At the DFT-r2SCAN level, AlF$_6$Sc [P312] shows a pressure coefficient of the highest zone-center phonon frequency of 5.03 cm⁻¹ per GPa, a Grüneisen constant of the highest-wavenumber vibration at the Brillouin zone centre of 0.57, a pressure-induced shift rate of the highest-frequency Raman peak of 5.03 cm⁻¹ per GPa, a min. mode Gruneisen parameter at Γ (wavenumbers over 50 cm⁻¹) of -0.24, a bulk modulus from hydrostatic compression of 71 GPa and a maximum phonon frequency ω$_{max}$ at the Gamma point (no NAC) of 623 cm^-1. At the DFT-HSE06 level, BiPS$_4$ (bismuth tetrathiophosphate) [P$\bar{1}$] shows a calculated energy band gap of 2.7 eV. At the DFT-r2SCAN level, Al$_2$MgRh$_3$ [P$\bar{3}$m1] shows a theoretical density of 7.90 g/cm^3, an energy relative to competing phases of -6 meV/atom, a crystal binding energy relative to isolated atoms of 5.21 eV per atom and a density of states at the Fermi level of 0.19 per eV per atom. At the DFT-r2SCAN level, Cu$_3$SSe$_2$ [Amm2] shows a theoretical density of 5.68 g/cm^3, an energy relative to competing phases of -16 meV/atom, a crystal binding energy relative to isolated atoms of 3.52 eV per atom and a density of states at the Fermi level of 0.31 per eV per atom. At the DFT-r2SCAN level, gamma-zirconium monohydride shows a formation energy per atom of -0.5 eV per atom. At the r2SCAN+rVV10 level, Cr2Se3 [C2/m] shows a calculated energy band gap of 0.0 eV. According to DFT-r2SCAN, B$_2$O$_6$W [P$\bar{3}$] has an optical permittivity ε$_{opt}$ of 4.05. According to DFT-HSE06, HO$_3$Sb [Cc] has a calculated lowest direct bandgap of 3.22 eV. At the phonons alone in r2SCAN, at 300 K level, OsSb$_2$Zr$_6$ [P$\bar{6}$2m] shows an electron MFP at room temperature of 1.4 nm. At the DFT-HSE06 level, HgCrO$_4$ (mercury(II) chromate) [Cmcm] shows a calculated energy band gap of 2.7 eV. According to r2SCAN, of the electrons alone, at long wavelengths, Li$_2$SO$_4$·H$_2$O [P2$_1$] has a refractive index of 1.481 and a birefringence of 0.031. Measurements on it find a refractive index of 1.4771 (single crystal, at 365 nm, least principal value, 298 K) and a size of the birefringence of 0.024 (single crystal, at 1064 nm). According to DFT-r2SCAN, F$_3$SbSeSn [P1] has a formation energy per atom of -1.7 eV per atom.